Task: estimate the DFT (PBEsol) result for Zn<sub>5</sub>S<sub>2</sub>SeTe<sub>2</sub> (R3m, #160) (+1.5% uniaxial strain along [1-100]).
Answer: ΔE vs. the undeformed cell 1.223 meV per atom and uniaxial normal stress (compression negative) 1.129 GPa

Q: What does LAK give for WTiSi<sub>3</sub>C<sub>5</sub> (P3m1, #156)?
A: The formation energy is 0.03 eV/atom.

Task: estimate the DFT (PBEsol) result for HfNi2P2 (P-3m1) (on the lattice of TaNi2P2).
Answer: density of states N(E) averaged over approximately E<sub>F</sub> ± 0.2 eV 0.700 states/eV per atom, intraband plasma frequency ω<sub>p</sub> (isotropic average) 5.606 eV, in-plane Drude plasma frequency 5.457 eV, intraband plasma frequency ω<sub>p</sub> (E ∥ c) 5.891 eV, directionally averaged resistivity–mean free path product 7.776 10⁻¹⁶ Ω m² and product of resistivity and electron mean free path in the ab plane 8.063 10⁻¹⁶ Ω m²

Q: What does DFT-LDA give for NaScAg<sub>2</sub>Cl<sub>6</sub> (R3, #146) (-0.75% biaxial strain in the (0001) plane)?
A: The computed smallest direct gap is 2.432 eV.

Q: What does DFT (PBEsol) give for Al<sub>3</sub>Co<sub>4</sub>Si<sub>4</sub> (I-43m, #217)?
A: The formation energy is -0.22 eV/atom.

Task: estimate the r2SCAN meta-GGA result for In<sub>3</sub>AlP<sub>2</sub>As<sub>2</sub> (P3m1, #156) (-3% uniaxial strain along [1-100]) (remark: without LO-TO splitting).
Answer: highest Γ-point phonon frequency 382 1/cm

Task: estimate the r2SCAN meta-GGA result for BaLi<sub>2</sub>AlS<sub>4</sub> (I222, #23) (remark: doubtful).
Answer: electron-phonon interaction constant lambda 1.154 and mean free path l<sub>e</sub> of conduction electrons at 300 K 1.406 nm

Task: estimate the HSE06 hybrid DFT result for Ca<sub>2</sub>NiPtGa (Imm2, #44) (at 1.5 GPa).
Answer: computed bandgap 0.00 eV

Task: estimate the DFT-LDA result for SrPbO<sub>2</sub> (Pmc2<sub>1</sub>, #26).
Answer: m<sub>e</sub>* 0.26 m_0

Task: estimate the r2SCAN+SOC result for BaIn<sub>2</sub>Ga<sub>2</sub> (I4/mmm, #139) (at 2 GPa).
Answer: density of states N(E) averaged over approximately E<sub>F</sub> ± 0.2 eV 0.202 states/eV per atom

Task: estimate the HSE06 hybrid DFT result for strontium sulphate (I4<sub>1</sub>/amd, #141).
Answer: computed smallest direct gap 7.577 eV

Task: estimate the HSE06 hybrid DFT result for Al<sub>3</sub>BNP<sub>3</sub> (Cm, #8) (at 2 GPa).
Answer: computed bandgap 0.88 eV

Task: estimate the DFT (PBEsol) result for Al₂Cu₂SeSTe₂ (C2, No. 5) (under uniaxial strain of +1.5% in the [010] direction).
Answer: computed bandgap 0.69 eV

Q: What does DFT (PBEsol) give for ordered Mg<sub>0.75</sub>Zn<sub>0.25</sub>Se (R-3m, #166)?
A: The formation energy is -1.04 eV/atom.

Task: estimate the DFT (PBEsol) result for ordered Ge<sub>0.5</sub>Si<sub>0.5</sub>O<sub>2</sub> (P2<sub>1</sub>/c, #14).
Answer: lowest zone-center optical phonon frequency (negative if imaginary) 185.1 1/cm, average lattice thermal conductivity at 300 K 32.32 W/m·K and lattice thermal conductivity (κ<sub>xx</sub> + κ<sub>yy</sub> + κ<sub>zz</sub>)/3 at 300 K with one isotope per element 33.77 W/m·K

Q: What does HSEsol give for BaZn<sub>3</sub>Ga (I4mm, #107)?
A: The bulk modulus B<sub>0</sub> is 51 GPa.